Simulation summary

orthorhombic SiAs2 [Pbam]; strained cells' levels (r2SCAN, without spin-orbit coupling); electron DP constant 3.3 eV
Tl2SiTe3 [Pnma, orthorhombic], temperature: 600, bands: hse06, carriers: electrons, doping: 19; strained cells' levels (r2SCAN, without spin-orbit coupling); electron DP constant 3.2 eV
Ba3CeSe7 [Imm2, orthorhombic]; strained cells' levels (r2SCAN, without spin-orbit coupling); electron DP constant 0.7 eV
Ag2PdO2 [Immm, orthorhombic], temperature: 300, bands: hse06, carriers: electrons, doping: 19; strained cells' levels (r2SCAN, without spin-orbit coupling); electron DP constant 3.9 eV
KTlIn2TeSe3 [P21, monoclinic], temperature: 600, bands: hse06, carriers: electrons, doping: 19; strained cells' levels (r2SCAN, without spin-orbit coupling); electron DP constant 1.7 eV
TlNbSe3 [P21/c, monoclinic], temperature: 600, bands: hse06, carriers: electrons, doping: 19; strained cells' levels (r2SCAN, without spin-orbit coupling); electron DP constant 1.6 eV
LaHTe [P-6m2], temperature: 900, bands: hse06, carriers: electrons, doping: 19; strained cells' levels (r2SCAN, without spin-orbit coupling); electron DP constant 2.4 eV
SiTe2 [Fdd2, orthorhombic], temperature: 900, bands: hse06, carriers: electrons, doping: 19; strained cells' levels (r2SCAN, without spin-orbit coupling); electron DP constant 0.5 eV
Sb2TeSe2 [Pnma], temperature: 600, bands: hse06, carriers: electrons, doping: 19; strained cells' levels (r2SCAN, without spin-orbit coupling); electron DP constant 2.3 eV
CuAuAs2Te2 [Cc, monoclinic], temperature: 600, bands: hse06, carriers: electrons, doping: 19; strained cells' levels (r2SCAN, without spin-orbit coupling); electron DP constant 1.9 eV
α-SnSe; strained cells' levels (r2SCAN, without spin-orbit coupling); electron DP constant 2.7 eV
Na2AuP [Cmcm], temperature: 600, bands: hse06, carriers: electrons, doping: 19; strained cells' levels (r2SCAN, without spin-orbit coupling); electron DP constant 1.8 eV
AgCdInS3 [Cm]; strained cells' levels (r2SCAN, without spin-orbit coupling); electron DP constant 4.1 eV